Computed values

Calculations on a neutral As vacancy in zinc-blende AlAs (F-43m) (54-atom cell) with LDA (remark: doubtful: the moment doesn't fit the electron count, so bands are partly filled on this k-mesh) yield a net spin moment of the cell of 0.750 μB and a largest spin moment on one atom of 0.137 μB. With HSE06@PBE, we obtain for the (10-10) surface of 6H-ZnS (P63mc) (11.1 Å film) a calculated smallest direct gap of 1.996 eV. Measurements on bulk ZnS (6H, P63mc) find a band gap of 3.84 eV. Calculations on a (111) slab of cuprite Cu2O (10.0 Å thick film) with PBE yield a surface energy of 0.74 J/m2. With revPBE, we obtain for Zn2SO (P4/mmm) a volume of 14.0 Å³/atom. Calculations on a (111) slab of L12 PtAu3 (9.3 Å thick film) with LDA yield a work function of 5.76 eV. Calculations on a (11-20) slab of W2CO (P3m1) (7.3 Å thick film) with PBEsol (remark: doubtful: the gap is so narrow that the bands may be crossed or inverted) yield a calculated smallest direct gap of 0.238 eV. Calculations on a two-dimensional crystal of ordered SiAs0.5P0.5 (Cm) (1L) with PBE+D3(BJ) yield a calculated band gap of 1.70 eV. Calculations on the (110) surface of B2 MgSc (Pm-3m) (12.6 Å film) with PBEsol yield a surface energy of 1.16 J/m2. Calculations on a two-dimensional crystal of alpha-TiNI (2-layer stack) with PBE+D3(BJ) yield a mean distance to the nearest neighbour of 2.273 Å, a height between the outermost atoms of 14.66 Å and a mean spacing of the layers of 8.892 Å. Calculations on ordered Sn0.25Si0.75S2 (C2) with PET-OMAD-S (machine-learned potential) yield a transverse speed of sound in a polycrystal of 2.048 km/s and an elastic Debye temperature of 236.6 K. With PBE+D3(BJ), we obtain for a sheet of In3Se2S (Cm) (1 layer) a calculated band gap of 1.73 eV. Calculations on Na3P2NO6 (Imm2) with PBEsol yield a volume of 14.7 Å³/atom. Calculations on Na2HgSn (F-43m) with PBEsol yield a volume of 23.3 Å³/atom. With HSE06, we obtain for the Hg_Ag defect in chalcopyrite AgAlTe2 (12.5% Hg-doped) a calculated gap between filled and empty levels of 0.000 eV and a largest spin moment on one atom of 0.248 μB. With LDA, we obtain for TiZrCN (P4/mmm) a density of states within about 0.4 eV of the Fermi level of 0.331 states/eV per atom. With PBE, we obtain for Pb3SSe2 (Immm) a lattice constant a of 4.344 Å, a lattice constant b of 6.156 Å and a lattice constant c of 13.04 Å. Calculations on a (010) slab of ordered CuIn0.5Al0.5O2 (C2/m) (4.6 Å thick film) with PBE yield an ionization energy of 4.61 eV. With PBE, we obtain for Ni6In2BiSb (Pmm2) a formation energy of 0.11 eV/atom. Calculations on a two-dimensional crystal of Sn3S4Se2 (C2/m) (2-layer stack) with PBE+D3(BJ) yield an ionization energy of 6.10 eV. With r2SCAN, we obtain for a (110) slab of SiSe2 (I-42d) (6.0 Å thick film) an ionization energy of 6.42 eV. With PBE, we obtain for a (110) slab of B2 PdCu (Pm-3m) (10.7 Å thick film) a work function of 5.04 eV. With PBE, we obtain for the B_Ga defect (site 1 of 2) in ordered Ga0.5Al0.5N (Cm) (site fraction 1/8) (remark: doubtful) a substitution energy of 0.55 eV. Calculations on ordered Mg0.2Cd0.6Zn0.2Te (Cm) with HSE06@PBE yield a calculated widest gap near the Fermi level of 1.932 eV and a calculated gap between filled and empty levels of 1.932 eV. With HSE06@PBE, we obtain for B1 BaSe a calculated band gap of 2.74 eV. When it is measured, the band gap is 3.7 eV.